Calculated properties

r²SCAN run on Zn4Cu3 (space group P63/m) finished: reflectance (450 nm) = 46 %, reflectance (550 nm) = 73 %, reflectance (633 nm) = 86 %, reflectance (650 nm) = 87 %
r²SCAN run on CuPdSrSb2 (space group I-4m2) finished: states at Fermi level with spin-orbit coupling = 0.25 per eV per atom